Simulation summary

Q: What does PBEsol give for a Mn-for-Zr substitution in monoclinic zirconium dioxide (P2_1/c) (on 1 of 8 sublattice sites)?
A: The net spin moment of the cell is 3 μB and the largest spin moment on one atom is 2.504 μB.

Q: What does r2SCAN+D3(BJ) give for a two-dimensional structure of ZrS2IBr (P-1) (2L)?
A: The cleavage energy is 0.23 J/m2.

Task: estimate the PBEsol result for GeSiC (P1) (remark: doubtful).
Answer: density of states within about 0.4 eV of the Fermi level 0.170 states/eV per atom

Task: estimate the r2SCAN result for Sn3Ge2Si (100) (I-4m2) (6.5 Å thick hydrogen-passivated film).
Answer: surface energy relative to the bulk and H2 molecules 0.386 J/m²

Q: What does PBEsol give for a (10-10) film of IrPt2 (about 12 Å thick ({211} on the underlying cubic axes))?
A: The lattice constant a is 2.761 Å, the lattice constant b is 6.680 Å, the mean distance to the nearest neighbour is 2.667 Å and the height between the outermost atoms is 10.92 Å.

Task: estimate the r2SCAN result for FePdSb4 (001) (P2_1/c) (12.8 Å slab).
Answer: surface energy 0.48 J/m2

Q: What does r2SCAN give for a neutral Mn vacancy in ZrMnGa5 (P4/mmm) (28-atom supercell)?
A: The mean outward shift of the defect site's first shell of neighbours is -0.133 Å and the largest shift of a host atom is 0.138 Å.

Q: What does PET-OMat-S (machine-learned potential) give for trimanganese silicide (R-3m)?
A: The bulk modulus is 106 GPa.

Task: estimate the r2SCAN result for Nb2TaMo3W3 (Cm).
Answer: volume 16.4 Å³/atom

Task: estimate the HSE06 result for the (11-20) surface of CaCuSb (P63/mmc) (8.8 Å film).
Answer: theoretical smallest direct gap 1.490 eV

Task: estimate the r2SCAN+D3(BJ) result for In3Ga2As5 (100) (C2) (9.4 Å slab).
Answer: surface energy 1.11 J/m2

Q: What does PBEsol give for a neutral Se-on-Ag antisite in CaLaAgSe3 (Cmcm) (36-atom cell) (remark: doubtful)?
A: The net spin moment of the cell is 0.129 μB and the largest spin moment on one atom is 0.027 μB.

Task: estimate the LDA result for NbTeSe (Cm).
Answer: formation energy -0.67 eV/atom

Q: What does TPSS give for Cd2SeTe (110) (Pmn2_1) (8.0 Å slab)?
A: The theoretical band gap is 1.17 eV.

Task: estimate the LDA result for LaBiO2Se (010) (P2_1/m) (8.1 Å slab).
Answer: theoretical smallest direct gap 2.232 eV

Q: What does r2SCAN give for a neutral H interstitial defect in SrMgAg5 (I-4m2) (28-atom cell, μ_i = μ_i(pure element))?
A: The formation energy is 0.21 eV.